Calculated properties

1. the reaction CH3CH2OH* → CH3CH2O* + H* on Mo(110) precovered with 1.7 C6H6 per nm², 1.75 nm² cell: optB88-vdW//rev-vdW-DF2 (remark: the same calculation in rev-vdW-DF2 missed its lab check on clean surfaces' barriers; any barrier to entering the layer is left out) energy of the transition state relative to the gas-phase reactant -0.67 eV
2. (CH3)3CNH2* dissociation into CH3C(CH2)(CH3)NH2* + H* on the Rh(111) surface at an acac coverage of 1.9 nm⁻², 1.57 nm² cell, acac: acetylacetonate: optB88-vdW//rev-vdW-DF2 (remark: the same calculation in rev-vdW-DF2 missed its lab check on clean surfaces' barriers; any barrier to entering the layer is left out) energy of the transition state relative to the gas-phase reactant -0.71 eV
3. the reaction Ir(C2H4)2(Cp)* → Ir(C2H4)2* + (Cp)* on Ir(211): r2SCAN+rVV10//rev-vdW-DF2 (remark: the same calculation in rev-vdW-DF2 missed its lab check; the saddle has no imaginary mode on a rigid slab; it probably has a faster way to split) energy of the transition state relative to the gas-phase reactant -5.62 eV
4. the reaction Ru(PhEt)(chd)* → Ru(cyclo[CH2CHCHCHCHCH])(PhEt)* + H* on Ru(10-15) precovered with 5.9 CO per nm², 1.69 nm² cell, PhEt: ethylbenzene, chd: 1,3-cyclohexadiene: RPBE//rev-vdW-DF2 energy of the transition state relative to the gas-phase reactant 1.21 eV, energy of the transition state less that on the clean surface, both relative to the gas 3.20 eV